DFT results

- SiGe3N4O2 (space group P1): evGW@r²SCAN calculated energy gap 6.25 eV
- InCo6Fe5 (space group Immm): PBEsol+DMFT largest local d moment surviving at long times in the paramagnet 2.441 Bohr magnetons, highest instantaneous on-site magnetic moment of the d electrons 2.688 Bohr magnetons